Task: estimate the DD-PBE0 on HSE06 geometries result for Co_Hf in monoclinic HfO2 (P2_1/c) (charge -2, spin 3/2, about C1 symmetry, nucleus: O with 3 Hf at 2.10 to 2.19 Å and 1 Co at 2.22 Å, 2.22 Å from the atom with the most spin).
Answer: a_iso(¹⁷O) -9.74 MHz, oxygen-17 anisotropic hyperfine constant b, defined by A∥ = a + 2b -2.07 MHz, CQ(¹⁷O) -0.71 MHz and local spin population from Voronoi analysis 0.026 electrons

Task: estimate the r2SCAN on HSE06 geometries result for F on O's site next to F on O's site in α-quartz SiO2 (P3221) (charge +1, spin 1/2, about C1 symmetry, nucleus: O with 2 Si at 1.60 to 1.63 Å, 1.6 Å from the atom with the most spin) (remark: this charge is never the stable one; in a test radical the isotropic part was over 25% off the all-electron value).
Answer: a_iso(¹⁷O) -50.0 MHz and oxygen-17 anisotropic hyperfine constant b, defined by A∥ = a + 2b -5.06 MHz